According to TM, MnPd2Li (Fm-3m) (in the MnPd2Ga lattice) has a DOS near EF (about ±0.2 eV) of 0.261 states/eV per atom, a mean magnitude of the group velocity on the Fermi surface of 7.601 10⁵ m/s, a degree of spin polarisation around EF of -6.24 % and a maximum local spin moment of 3.962 μB.
According to BLYP, CoCu7 (P-6m2) has a net magnetic moment μ of 0.14 Bohr magnetons per atom.
At the r²SCAN-L level, Fe5Co2Pd (I-4m2) ((001) biaxial strain, ε = +1.5%) shows a DOS near EF (about ±0.2 eV) of 0.818 states/eV per atom, a degree of spin polarisation around EF of -69.41 % and a maximum local spin moment of 2.772 μB.
At the MEAM (force field) level, W4Ni (I4/m) ((001) biaxial strain, ε = -1%) (remark: doubtful: it relaxed to a cell whose proportions differ from the given one's by over 8%) shows an energy difference ΔE with respect to the unstrained lattice of 4.192 meV/atom and a half-trace of the in-plane stress tensor (compression negative) of -4.645 GPa.
At the r²SCAN+D3(BJ)-ATM level, C16H4Cl4N4 (P-1) (remark: doubtful) shows an average electron effective mass of 5.36 m0.
At the HISS level, AgMnTiTe4 (Imma) shows a calculated Eg of 0.00 eV.
According to r2SCAN meta-GGA, HfNb3Co8Cu4 (Pm-3m) has a volume of 12.4 Å3/atom.
At the DSH level, selenium(IV) oxide (Pmc21) shows a calculated smallest direct gap of 6.791 eV and a median optical transition energy of 10.12 eV.